When a C atom (in C4H12NSi; bonded to N and 3 C) of the adsorbed product of the step O-H* + SiH2(NHtBu)2 → O-SiH2(NHtBu)* + tBuNH2 on a-SiO₂ (4.1 OH/nm²) (coverage 0.69 per nm²) is calculated with PBEsol ΔSCF on r2SCAN+rVV10 geometries (remark: not checked against measurements; one small patch, and a learned potential made the glass; the surface is metastable, as it has a lower form; the product may have lower forms), the core-level C 1s binding-energy shift (relative to C bonded to N and 3 C in gaseous SiH2(NHtBu)2) is 0.16 eV.